| Formula | Space group | System | Method | Mean density of states in a window of roughly ±0.4 eV centred on E_F [states/eV per atom] | Spin polarisation of the electronic states near the Fermi level [%] | Total spin magnetic moment of the cell [μB] | Maximum spin magnetic moment on a single atom [μB] |
|---|---|---|---|---|---|---|---|
| Pt3PdNi4 | P4mm | Cu-on-Ni substitution (site 2 of 4), 25% Cu | DFT-HSE06 | 0.423 | -35.49 | 3.906 | 1.345 |